GGA-PBEsol predicts that Ni4Pd3Cu (R-3m) has a density of states within about 0.4 eV of the Fermi energy of 1.393 states/eV per atom, a spin polarization near the Fermi level of -53.28 %, a Hill shear modulus of 85.39 GPa, a Hill-averaged Young's modulus of 225.0 GPa, an elastic tensor component C11 of 339.2 GPa and an elastic tensor component C12 of 148.8 GPa.

GGA-PBEsol gives Ba2Pt3 (P-3m1) a density of states within about 0.4 eV of the Fermi energy of 0.715 states/eV per atom, a Hill shear modulus of 15.18 GPa, a Hill-averaged Young's modulus of 39.32 GPa, an elastic tensor component C11 of 133.3 GPa, an elastic tensor component C12 of 42.94 GPa and an elastic tensor component C13 of 2.61 GPa.